Simulation summary

Compound & System & Method & Remark & r_min at 1 eV [Å] & r_min at 3 eV [Å] \\
\hline
isolated neutral Tc–Os atom pair & lowest electronic state found, head-on collision, vs. center-of-mass energy & scalar-relativistic CCSD(T) & not checked against measurements; lacks spin-orbit coupling, which matters here; less sure, as one determinant describes the pair poorly & 1.700 & 1.647 \\